Computed values

We ran r²SCAN on an O atom (bonded to 2 In, 1 Ga and 1 Zn; 3.88 Å from the defect) at interstitial H (charge -1; as H on metal; nearest metals Zn at 1.6 Å, Zn at 1.7 Å, Ga at 2.7 Å, Zn at 3.1 Å and In at 3.1 Å) in low-density a-InGaZnO₄ (ρ = 5.24 g/cm³) (remark: not checked against measurements; a learned potential made the glass; usually not the lowest form at this charge; without the cell's charged background, about 0.2 eV higher per unit of positive charge; with the core hole its sign may differ) and found that its initial-state O 1s binding-energy shift (relative to its element's mean in the defect-free film) is 0.07 eV and its initial-state O 1s binding-energy shift (relative to the same atom without the defect) is -0.02 eV.